Task: estimate the DFT (LDA) result for MoGe2 (space group P6222) (remark: doubtful).
Answer: refractive index n (λ = 589 nm) 5.045

Q: What does DFT-PBEsol give for CaIrO3 (space group Cmcm) (remark: doubtful)?
A: The refractive index n (λ = 589 nm) is 2.580, the absorption index k at 589 nm is 0.069 and the refractive index n (λ = 193 nm) is 2.096.

Q: What does DFT-HSE06 give for trigonal Ca6SbP5 (space group P31m) (remark: doubtful)?
A: The refractive index n (λ = 589 nm) is 3.409 and the absorption index k at 589 nm is 0.094.

Q: What does DFT-PBEsol give for orthorhombic IrSn2Pb2 (space group Pnc2) (remark: doubtful)?
A: The refractive index n (λ = 589 nm) is 3.413 and the absorption index k at 589 nm is 4.171.

Q: What does DFT-r2SCAN give for cubic Ni7AgAu4In4 (space group P-43m) (remark: doubtful)?
A: The refractive index n (λ = 589 nm) is 2.343 and the refractive index n (λ = 193 nm) is 1.393.

Measurements on AgGaS2 (chalcopyrite, I-42d) find a refractive index of 2.32.
Q: What does DFT-HSE06 give for tetragonal AgGaS2 (silver gallium sulfide) (space group I4/mcm) (remark: doubtful)?
A: The refractive index n (λ = 589 nm) is 2.686 and the absorption index k at 589 nm is 0.017.

Task: estimate the DFT-PBEsol result for Hf2As (space group P4/nmm).
Answer: refractive index n (λ = 589 nm) 3.444, refractive index n (λ = 193 nm) 1.779 and absorption index k at 193 nm 2.481

Task: estimate the DFT-r2SCAN result for orthorhombic PdAuCu2Sn2 (space group Imma).
Answer: refractive index n (λ = 589 nm) 1.758 and absorption index k at 193 nm 1.806

Q: What does DFT-PBEsol give for monoclinic Pb8Se3Te2S3 (space group P2/m) (remark: doubtful: two programs disagree under PBEsol)?
A: The refractive index n (λ = 589 nm) is 5.893.

Q: What does DFT-HSE06 give for trigonal MoSiGe (space group P3212) (remark: doubtful)?
A: The refractive index n (λ = 589 nm) is 5.957 and the absorption index k at 589 nm is 2.461.

Q: What does BEEF-vdW give for hexagonal CaSb (space group P63/mmc) (remark: doubtful)?
A: The refractive index n (λ = 589 nm) is 1.829 and the absorption index k at 589 nm is 1.025.

Task: estimate the DFT-PBEsol result for cubic Ru3Pt5Al8 (space group Pm-3m) (remark: doubtful: two programs disagree under PBEsol).
Answer: refractive index n (λ = 589 nm) 2.667 and refractive index n (λ = 193 nm) 2.618

Q: What does DFT-r2SCAN give for orthorhombic SrRuO3 (SRO) (space group Imma)?
A: The refractive index n (λ = 589 nm) is 1.994, the refractive index n (λ = 193 nm) is 1.770 and the absorption index k at 193 nm is 1.108.

Q: What does DFT-r2SCAN give for KTl2AgH4 (space group Imm2) (remark: doubtful: two programs disagree under PBEsol)?
A: The refractive index n (λ = 589 nm) is 3.350.

Q: What does r2SCAN+D4 give for InGa4Sb5 (space group Imm2) (remark: doubtful)?
A: The refractive index n (λ = 589 nm) is 4.105 and the absorption index k at 589 nm is 1.634.

Q: What does DFT-HSE06 give for rhombohedral CaSnGeP2 (space group R3m) (remark: doubtful)?
A: The refractive index n (λ = 589 nm) is 4.365.

Q: What does DFT-PBEsol give for ZnPbSe2 (space group P4/mmm) (remark: doubtful)?
A: The refractive index n (λ = 589 nm) is 3.189.

Q: What does DFT-r2SCAN give for cubic VMn2Ga (space group Fm-3m) (remark: doubtful: two programs disagree under PBEsol)?
A: The refractive index n (λ = 589 nm) is 3.459, the absorption index k at 589 nm is 2.570 and the absorption index k at 193 nm is 2.030.

Task: estimate the DFT-PBEsol result for trigonal LiRhSe2 (space group P-3m1) (remark: doubtful: the k-mesh, or the interpolation on it, may be too coarse).
Answer: refractive index n (λ = 589 nm) 3.626 and absorption index k at 193 nm 1.764

Task: estimate the DFT-PBEsol result for a W-for-Sc substitution in cubic Sc4C3 (space group I-43d) (sublattice concentration 1/16) (remark: doubtful).
Answer: refractive index n (λ = 589 nm) 3.912

Task: estimate the DFT-r2SCAN result for cubic Cd2Si (space group Fm-3m) (remark: doubtful).
Answer: refractive index n (λ = 589 nm) 3.928 and refractive index n (λ = 193 nm) 0.564

Q: What does DFT-HSE06 give for tetragonal Ca4GeTe5 (space group I4) (remark: doubtful: two programs disagree under PBEsol)?
A: The refractive index n (λ = 589 nm) is 3.024.

Q: What does DFT-r2SCAN give for rock-salt vanadium nitride?
A: The refractive index n (λ = 589 nm) is 0.762 and the refractive index n (λ = 193 nm) is 2.623.

Q: What does DFT-r2SCAN give for Ni3In (space group P63/mmc)?
A: The refractive index n (λ = 589 nm) is 2.196, the refractive index n (λ = 193 nm) is 1.345 and the absorption index k at 193 nm is 1.849.